Calculated properties

r²SCAN+rVV10 gives a surface F atom (bonded to 2 In; 0.5 Å below the surface's top heavy atom; one of 9 alike) of fluorinated (111) surface of cubic bixbyite In2O3 with 10.1 F atoms per nm² (remark: one of several forms of this termination) a shortest F–In bond length of 2.12 Å and a longest F–In bond length of 2.21 Å.